We ran LAK on Hf2Be17 in No. 166 (relaxed using the r2SCAN functional) and found that its (ρ₀λ)_a, constant mean free path is 18.2 ×10⁻¹⁶ Ω m², its product of bulk resistivity and electron mean free path for current along c, with constant mean free path is 18.3 ×10⁻¹⁶ Ω m² and its ρλ product (constant mean free path, from the direction-averaged conductivity) is 18.2 ×10⁻¹⁶ Ω m².